{"formula": "monoclinic hafnium oxide", "case": "Mg_Hf, net magnetization 1 μB (q = -1), 0 μB (q = -2)", "xc": "HSE06", "remark": "one charge is never the lowest (negative U); such barriers missed their lab check, and real ones can be far lower", "ΔEb for electron capture, q = -1 (classical, from potential energy curves along the configuration coordinate) [eV]": 2.12}